First-principles data

We ran HSE06 on a neutral Mo vacancy (site 1 of 2) in La3MoO6 in R-3, no. 148 (40-atom cell) (remark: not the ground state) and found that its theoretical widest gap near the Fermi level is 1.811 eV, its theoretical gap between filled and empty levels is 1.811 eV and its largest spin moment on one atom is 1.782 μB.
We ran DD-PBE0 on an Er atom occupying a Lu lattice site (site 1 of 4) in Sr3Lu4O9 in R3, no. 146 (1 in 8) (remark: doubtful) and found that its theoretical widest gap near the Fermi level is 5.908 eV.
When a Si atom occupying a Sb lattice site (10-fold site) in RbKAuSb in Amm2, no. 38 (1 in 8) is calculated with HSE12 (remark: doubtful), the theoretical widest gap near the Fermi level is 0.938 eV.
We ran HSE06 on a neutral Cd antisite on the Zn site (site 2 of 2) in MgCdZnSe3 in P3m1, no. 156 (48-atom cell) and found that its theoretical widest gap near the Fermi level is 2.079 eV and its theoretical gap between filled and empty levels is 2.079 eV.